Simulation summary

formula & symmetry & theory & result \\
\hline
V3CrMn2 & No. 123 & DFT-r2SCAN & interband ε2 (0.5 eV) 48; interband ε2 (0.75 eV) 48; interband ε2 (1 eV) 32; interband ε2 (1.25 eV) 25; interband ε2 (1.5 eV) 21; interband ε2 (2 eV) 19 \\
KBrF6 & No. 166 & DFT-r2SCAN & bulk modulus 21 GPa \\